Computed values

FeSi2 (P4/mmm) by r2SCAN meta-GGA => shear modulus 140 GPa, Young's modulus 340 GPa; vs measured: FeSi2 (Cmce): Young's modulus 205 GPa
MgInGaO4 (R3m) by HSE06 hybrid DFT => calculated least direct gap 3.91 eV
In3Ga2Sb5 (Cmc21) by r2SCAN+rVV10 => magnetic moment 0.0 μB per atom
TiSn3O5 (#12) by r2SCAN+rVV10 => volume 15 Å³ per atom
Y2Cu2O5 (#141) by HSE06 hybrid DFT => largest atomic moment 0.68 μB, magnetisation 0.00 T, lead of parallel spins over the best other order -33 meV per magnetic atom
Fe(SCN)2 (C2/m), compare: mixture by DFT-LDA => volume in LDA 13.33 Å³ per atom, formation energy in LDA 0.061 eV per atom
NbMnSi (#189), double counting: fixed, bands: pbesol, kelvin: 600 by PBEsol+DMFT at 600 K with a fixed double counting, paramagnetic => paramagnet's gap by DMFT 0.0 eV, mass enhancement by DMFT 3.18, electronic heat capacity coefficient γ by DMFT, per formula unit 26.6 mJ/(mol K²), paramagnet's largest lasting local moment along one axis by DMFT 1.59 μB, largest instantaneous local moment along one axis by DMFT 2.47 μB
VZn2 (#139) by r2SCAN meta-GGA => largest atomic moment 1.62 μB, magnetisation 0.00 T, size of the spin polarisation at Fermi level 0.00 %, lead of parallel spins over the best other order -141.1 meV per magnetic atom